Computed values

We ran DFT (r2SCAN) on monoclinic O6P2Pt (C2/c, no. 15) and found that its net moment is 0.00 μB/atom.